| Crystal | Space group | System | Functional | Remark | Work function [eV] |
|---|---|---|---|---|---|
| (100)-oriented tetragonal Sc5In2Al surface | I4/mmm | 4.5-Å-thick slab | r²SCAN | - | 3.20 |
| (100)-oriented tetragonal Ba4Sr4Ca5 surface | I4/m | 14.8-Å-thick slab | r²SCAN | - | 2.34 |
| (110)-oriented monoclinic Y3CoTe surface | P2_1/m | 3.5-Å-thick slab | vdW-DF2 | - | 3.20 |
| (110)-oriented cubic MgPtPdGe surface | F-43m | 4.4-Å-thick slab | HSE06 | - | 3.93 |
| TaCoNi2 | I-4m2 | (100) surface, 7.2 Å film | PBEsol | - | 4.60 |
| (100)-oriented monoclinic Ca2Ir2Al3 surface | C2/m | 9.4-Å-thick slab | N12 | - | 3.14 |
| (100)-oriented tetragonal MgHfBi surface | P4/nmm | 8.7-Å-thick slab | r²SCAN | - | 3.98 |
| (101)-oriented tetragonal PdZnIn4 surface | P4/mmm | 7.4-Å-thick slab | HSE06 | - | 4.01 |
| Ir2InGa | P4/mmm | (110) surface, 12.6 Å film | r2SCAN+SOC | - | 4.85 |
| monoclinic W2O3I4 | C2/m | 2D form, 1L nanosheet | PBEsol | - | 4.49 |
| (100)-oriented tetragonal In3BiTe4 surface | I4/mmm | 6.2-Å-thick slab | PBEsol | doubtful | 4.21 |
| (100)-oriented tetragonal CaRhAsF surface | P4/nmm | 10.0-Å-thick slab | HISS | - | 3.72 |
| W5Mo4 | - | film with its surfaces parallel to the (100) planes, thickness ≈ 9 Å, Ru substituted for the outermost W | BLYP | - | 3.44 |
| MnFe3PtPd | - | film with its surfaces parallel to the (110) planes, around 8 Å in thickness, indices relative to the ordered structure's axes | vdW-DF2 | doubtful | 5.23 |
| La5ScZn4 | - | film with its surfaces parallel to the (110) planes, ~8 Å thick | vdW-DF-C09 | - | 2.41 |
| (101)-oriented tetragonal VMo4Ge3 surface | I4/mcm | 10.9-Å-thick slab | HSE06 | - | 4.33 |
| (110)-oriented tetragonal Pt4AuCu surface | P4/mmm | 5.9-Å-thick slab | r2SCAN+SOC | - | 5.43 |
| TbPd2Sn | - | film with its surfaces parallel to the (110) planes, thickness ≈ 10 Å, Pb substituted for the outermost Sn | r²SCAN | doubtful: the cell isn't fully relaxed | 3.35 |
| (001)-oriented tetragonal WMo2O6 surface | P4_2/mnm | 16.2-Å-thick slab | r2SCAN+rVV10 | - | 3.79 |
| Zr2MoCu | P4/mmm | (110) surface, 9.4 Å film | MGGAC | - | 4.34 |
| (110)-oriented tetragonal Zr2AsN surface | P4/mmm | 10.1-Å-thick slab | rev-vdW-DF2 | - | 4.00 |
| (110)-oriented cubic CuZnBi surface | F-43m | 4.4-Å-thick slab | BEEF-vdW | - | 3.51 |
| Co | - | film with its surfaces parallel to the (0001) planes, thickness ≈ 10 Å, Rh substituted for the outermost Co | r²SCAN | - | 5.05 |
| Ir6Al2B | - | (111) film, about 9 Å thick (on the ordered crystal's own axes) | HSEsol | - | 5.42 |
| (10-10)-oriented rhombohedral Mg5In surface | R32 | 9.5-Å-thick slab | HSE06 | - | 3.54 |
| (010)-oriented orthorhombic Fe2CoNi3 surface | Cmmm | 15.7-Å-thick slab | HSE06 | - | 4.48 |
| (001)-oriented orthorhombic Fe2Ni surface | Pnma | 11.3-Å-thick slab | PBEsol | - | 4.40 |
| (101)-oriented tetragonal Au5Cu4Ge surface | P4/mmm | 12.2-Å-thick slab | HSE06 | - | 4.54 |
| monoclinic Mo4ReS8Se2 | Cm | 2D form, 1L nanosheet | LDA | doubtful | 4.30 |
| CoPt2Al4 | R-3m | (0001) surface, 13.5 Å film | HSE06 | - | 4.40 |
| Ir2NiO6 | P42/mnm | (100) surface, 4.4 Å film | LDA | doubtful | 6.40 |
| Mg2InN | R-3m | (11-20) surface, 9.6 Å film | r²SCAN | - | 3.81 |